Simulation summary

ordered LaFeSi0.5Ge1.5 (space group P-1, triclinic); HSE06 (remark: doubtful: it includes the strain energy of another functional's geometry); formation energy per atom -0.24 eV atom⁻¹
Ni2O3 (space group Ia-3); LDA (remark: doubtful); formation energy per atom -1.08 eV atom⁻¹ [lab value: Ni2O3 (phase not stated): formation enthalpy -490 kJ/mol, or -1.02 eV/atom (298 K)]
LaAuAl (space group C2/m); r²SCAN; formation energy per atom -0.72 eV atom⁻¹
Cd3MnTe4 (space group R3m, rhombohedral); HSE06; formation energy per atom -0.62 eV atom⁻¹